First-principles data

r2SCAN run on Al1 In2 Y1 [P4/mmm] finished: aluminum 3p occupation number per atom = 1.9, Al 3p-band center vs. EF (occupied states) = -3.10 eV